Simulation summary

## MgN<sub>4</sub>Si<sub>2</sub>Zn (P2<sub>1</sub>), uniaxial strain ε = -0.8% along [100]
GGA-PBEsol results
energy relative to the unstrained cell: 0.606 meV/atom
uniaxial stress, positive in tension: -2.208 GPa

## NiScZn (Cmcm)
GGA-PBEsol results
bulk modulus: 117 GPa

## MgSnGe2O4 (I4mm)
rev-vdW-DF2 results
lattice constant a: 3.731 Å
lattice constant c: 17.81 Å
density: 4.720 g/cm³
mean distance to the nearest neighbour: 2.058 Å

## Co<sub>2</sub>Ge<sub>4</sub>IrNi (P4/mmm)
PET-OMat-S (machine-learned potential) results
lowest optical phonon at the zone centre (negative if imaginary): 28.66 cm⁻¹